Ni₂Cs₇Cl₁₁ [C2/m, #12] was studied in r²SCAN+U, where its magnetic moment equals 0.00 μB/atom. Within PBE, Al₅Ti₂Si [P4/mmm, #123] is found to have a magnetic moment of 0.00 μB/atom.